At the GGA-PBEsol level, CaAgZn [C2/m, #12] ((001) biaxial strain, ε_∥ = +1.5%, ε_⊥ = 0) shows a mean density of states in a window of roughly ±0.2 eV centred on E_F of 0.558 states/eV per atom, a strain energy per atom of 3.082 meV/atom and an average of the two in-plane principal stresses (tension taken as positive) of 1.876 GPa.
According to r2SCAN meta-GGA, ScZrCo2In [Cmmm] (at 7.5 GPa) has a mean density of states in a window of roughly ±0.2 eV centred on E_F of 0.887 states/eV per atom.
At the GGA-PBE level, calcite-type FeCO₃ ((0001) plane strained biaxially by -0.8%) shows a mean density of states in a window of roughly ±0.2 eV centred on E_F of 0.901 states/eV per atom, a spin polarization near the Fermi level of -100 %, a maximum spin magnetic moment on a single atom of 3.638 μB, a strain energy per atom of 0.853 meV/atom and an average of the two in-plane principal stresses (tension taken as positive) of -1.776 GPa. As measured, unstrained FeCO3 (calcite type, R-3c) has an ordered moment of 5 μB (for Fe, neutron diffraction).
At the r2SCAN meta-GGA level, TiVGe₂Si₂ [C2, #5] (sheared by +1.2% between the [010] and [100] axes) shows a mean density of states in a window of roughly ±0.2 eV centred on E_F of 0.340 states/eV per atom, a strain energy per atom of 0.715 meV/atom and a stress in shear of 1.352 GPa.
According to SCAN, PbCdTe2 [P-6m2] has a mean density of states in a window of roughly ±0.2 eV centred on E_F of 0.033 states/eV per atom.
According to rev-vdW-DF2, MoSbI [P6̄m2, #187] (P = 1.5 GPa) has a mean density of states in a window of roughly ±0.2 eV centred on E_F of 1.032 states/eV per atom.
At the TPSS level, ReMoO6 [P4mm] shows a mean density of states in a window of roughly ±0.2 eV centred on E_F of 0.166 states/eV per atom.
According to GGA-PBE, RuCoPtSi₆ [Imm2, #44] ((100) plane strained biaxially by +0.75%) has a mean density of states in a window of roughly ±0.2 eV centred on E_F of 0.242 states/eV per atom, a strain energy per atom of 1.393 meV/atom and an average of the two in-plane principal stresses (tension taken as positive) of 2.067 GPa.